Compound  Space group  Case  measured  Theory  Result
Bi2Te3  -  two-dimensional (2D) nanosheet  -  SCAN  theoretical electronic band gap 1.06 eV
monoclinic K4AgAuSbP  Cm  -  -  PBEsol  mean distance between the phosphorus site and the 2 closest atoms 2.401 Å
rhombohedral ordered Sc0.6In0.4N  R-3m  ε_biax = +1.5% in the (0001) plane  -  r²SCAN  theoretical electronic band gap 1.64 eV
cubic BaZrO3  -  -  smallest direct gap = 5.3 eV (cubic perovskite, Gamma-Gamma)  HSE06  theoretical Eg^dir 4.929 eV
monoclinic ordered Ge0.25Si0.75O2  C2  (100) biaxial strain, ε∥ = +2%, ε⊥ = 0  -  HSE06@PBE  theoretical electronic band gap 6.91 eV
monoclinic HfTaNb2N4  P2/m  -  -  LDA  cell length a 5.375 Å; lattice constant b 3.093 Å; unit-cell parameter c 5.375 Å; crystallographic density Dx 11.84 g/cm3; average nearest-neighbor distance ⟨dNN⟩ 2.180 Å; conventional unit-cell parameter β 109.4 degrees
monoclinic Ti4NiCu3Al4  Pm  ε_biax = +1.5% in the (001) plane  -  PBE  atomic volume 14.9 Å³ per atom
HgSbNI2  Amm2  -  -  rev-vdW-DF2  ΔEf 0.28 eV atom⁻¹
monoclinic HfSnSe4  P2/m  at a pressure of 4 GPa  -  PBE+D3(BJ)  theoretical electronic band gap 0.00 eV
Y3In2Al2GaN8  Cm  +2.4% uniaxial strain along [100]  -  LDA  theoretical electronic band gap 1.07 eV
tetragonal Sr2Hf2O5Te  I422  -  -  r²SCAN  cell length a 5.846 Å; unit-cell parameter c 9.760 Å; crystallographic density Dx 7.366 g/cm3; average nearest-neighbor distance ⟨dNN⟩ 2.337 Å; min. Te–1NN distance 2.736 Å; distance from Te to its farthest first-shell neighbor 3.211 Å
trigonal ordered Ga0.5Al0.5N  P3m1  with the lattice vectors of InAlN2  -  HSE06  theoretical Eg^dir 2.504 eV